A S atom occupying a Br lattice site in InBr (Cmcm) (1 in every 12 substituted) was studied in PBE, where its unit cell dimension a equals 4.691 angstrom, its length of lattice vector b equals 12.55 angstrom, its cell parameter along the c axis equals 4.396 angstrom, its avg. dopant–NN distance (5 neighbors) equals 2.877 angstrom and its lattice volume change on a per-atom basis equals -5.569 %. Within PBE, SrHfO2F2 (R3m) is found to have a unit cell dimension a of 3.791 angstrom, a cell parameter along the c axis of 19.59 angstrom, a ρ of 6.868 g/cm^3, a mean nearest-neighbour distance of 2.189 angstrom and an average nearest-neighbor distance around Sr (CN = 8) of 2.541 angstrom. V2N3 (P-3m1) was studied in PBEsol, where its unit cell dimension a equals 2.780 angstrom and its cell parameter along the c axis equals 6.195 angstrom. A P substitutional (site 2 of 4) in Si (P-1) (1 in every 32 substituted) was studied in PBE, where its unit cell dimension a equals 3.900 angstrom, its length of lattice vector b equals 6.331 angstrom, its cell parameter along the c axis equals 7.188 angstrom, its avg. dopant–NN distance (4 neighbors) equals 2.401 angstrom and its lattice volume change on a per-atom basis equals -0.419 %. In the lab, Al2Cu (θ, I4/mcm) shows a density of 4.36 g/cm³. Within PBEsol, Al2Cu (P2/m) is found to have a unit cell dimension a of 4.690 angstrom, a length of lattice vector b of 2.790 angstrom, a cell parameter along the c axis of 6.546 angstrom, a ρ of 4.559 g/cm^3, a mean nearest-neighbour distance of 2.604 angstrom and a lattice parameter β (conventional cell) of 91.92 deg. NiPtAs4 (P21/c) was studied in PBEsol, where its unit cell dimension a equals 5.847 angstrom, its length of lattice vector b equals 5.852 angstrom and its cell parameter along the c axis equals 5.858 angstrom. Within PBE+D3(BJ), Cl substituting for S (site 3 of 3) in Sn2S3Se (P3m1) (1 in 12) is found to have a unit cell dimension a of 3.732 angstrom, a cell parameter along the c axis of 11.71 angstrom, an avg. dopant–NN distance (3 neighbors) of 2.765 angstrom and a lattice volume change on a per-atom basis of 1.036 %. Within PBEsol, ordered Sn0.5Si0.5O2 (P21) is found to have a unit cell dimension a of 5.330 angstrom, a length of lattice vector b of 4.237 angstrom, a cell parameter along the c axis of 7.807 angstrom, a ρ of 3.970 g/cm^3, a mean nearest-neighbour distance of 1.745 angstrom and a lattice parameter β (conventional cell) of 90.07 deg.